Calculated properties

CrFrSe2 in R-3m, rhombohedral; LAK (remark: doubtful: it includes the strain energy of another functional's geometry); ΔHf -0.95 eV/atom
ordered Sn0.25Ge0.75S0.5Te0.25Se0.25 in Cm, monoclinic; r²SCAN (remark: doubtful: it includes the strain energy of another functional's geometry); ΔHf -0.15 eV/atom
Br4Cs2I2U in I4/mmm, tetragonal; rMS-RPBEl (remark: doubtful: it includes the strain energy of another functional's geometry); ΔHf -1.42 eV/atom
ordered LaCsSe0.25S0.75Te in R3m, rhombohedral; r²SCAN; ΔHf -1.95 eV/atom
At3IN4Zr4 in Fmm2, orthorhombic; PET-MAD-S 1.6+D3(BJ) (machine-learned potential); ΔHf -1.67 eV/atom
V3InO6 in R3; r²SCAN; ΔHf -2.43 eV/atom
TiSnSe2Te2 in P2/m; HSE06+D3(BJ) (remark: doubtful: it includes the strain energy of another functional's geometry); ΔHf -0.59 eV/atom
AsKRb2 in P63/mmc, hexagonal; SevenNet-0 (machine-learned potential); ΔHf -0.31 eV/atom
FeIrRuSi in F-43m, cubic; r2SCAN+rVV10 (remark: doubtful: it includes the strain energy of another functional's geometry); ΔHf -0.44 eV/atom
Co6HfSi6Ti2 in Fmmm, orthorhombic; r2SCAN+rVV10; ΔHf -0.62 eV/atom
orthorhombic dicobalt silicide; r²SCAN (remark: doubtful); ΔHf -0.34 eV/atom [observed: formation enthalpy = -27.6 kcal/mol (Co2Si type, orthorhombic)]
BrCl5O6Os3 in Fmm2, orthorhombic; rev-vdW-DF2 (remark: doubtful: it relaxed to a cell whose proportions differ from the given one's by over 8%); ΔHf -0.81 eV/atom
Sb2Se4Te in C2/m, monoclinic; SevenNet-l3i5+D3(BJ) (machine-learned potential); ΔHf -0.11 eV/atom
CaCuO6RuSr in R3, rhombohedral; WC (remark: doubtful: it includes the strain energy of another functional's geometry); ΔHf -1.74 eV/atom
ordered Mg0.5Hg0.5Se0.25Te0.75 in Pm, monoclinic; LAK; ΔHf -0.53 eV/atom
BaSn2Te3 in P-1, triclinic; DFT-LDA (remark: doubtful: it includes the strain energy of another functional's geometry); ΔHf -0.73 eV/atom
Ru4Ni in Immm; optB86b-vdW (remark: doubtful: it includes the strain energy of another functional's geometry); ΔHf 0.11 eV/atom
Cd3In2MnRh6 in Cmmm, orthorhombic; PET-OMat-S (machine-learned potential); ΔHf -0.19 eV/atom
MoNbSiV in Ama2, orthorhombic; rev-vdW-DF2 (remark: doubtful: it includes the strain energy of another functional's geometry); ΔHf -0.40 eV/atom
AsBe4N6Sb in Cm, monoclinic; GGA-PBEsol; ΔHf -0.56 eV/atom
ordered Ga1.5Al0.5NP in R3m, rhombohedral; vdW-DF3-opt2 (remark: doubtful: it includes the strain energy of another functional's geometry); ΔHf -0.33 eV/atom
AuBiMg2Pd4 in R-3m, rhombohedral; AM05 (remark: doubtful: it includes the strain energy of another functional's geometry); ΔHf -0.45 eV/atom
AlNb2Ru3 in P4/mmm, tetragonal; optB86b-vdW (remark: doubtful: it includes the strain energy of another functional's geometry); ΔHf -0.44 eV/atom
ordered MgMo0.5W0.5Se4 in P2, monoclinic; r²SCAN; ΔHf -0.55 eV/atom
InSSbTe2 in Pm, monoclinic; MS-PBEl (remark: doubtful: it includes the strain energy of another functional's geometry); ΔHf -0.21 eV/atom
ordered Al0.5Ga1.5S3 in Cm, monoclinic; SevenNet-0 (machine-learned potential); ΔHf -0.76 eV/atom
Cd2Hg2S5TeZn2 in P1, triclinic; DFT-LDA (remark: doubtful: it includes the strain energy of another functional's geometry); ΔHf -0.50 eV/atom
SiTe2 in Ibam; r2SCAN+D3(BJ); ΔHf -0.04 eV/atom
AsClSe in P21/m, monoclinic; MS2 (remark: doubtful: it includes the strain energy of another functional's geometry); ΔHf -0.37 eV/atom
Co4Sb2Sc in P42/mnm, tetragonal; r²SCAN; ΔHf -0.16 eV/atom
AuSn2Sr in Cmcm, orthorhombic; BLYP (remark: doubtful: it includes the strain energy of another functional's geometry); ΔHf -0.47 eV/atom
Ti3Ir2RhIn3 in P-62m; GGA-PBEsol; ΔHf -0.52 eV/atom